Crystal  Symmetry  System  Method  Result
GeSb (germanium antimonide)  No. 225  (001) surface, 5.7 Å film  GGA-PBEsol  specific surface energy 0.27 J/m^2
TiMo2ReS8  No. 25  phosphorus-for-sulfur substitution (PS) (next to 2 Mo and 1 Ti), 1 in 16  PBE+D3(BJ)  substitutional energy 1.77 eV